Ag2ZnSnTe4 [I-4], +1.5% biaxial strain in the (001) plane; PBEsol; minimum optical phonon frequency ω_min at the Γ point (imaginary modes negative) 30.09 cm⁻¹
CaRu2Sb2 [I4/mmm], on the lattice of LaRu2Sb2; HSEsol (remark: without LO-TO splitting); highest phonon wavenumber at q = 0 (without LO–TO splitting) 266 cm⁻¹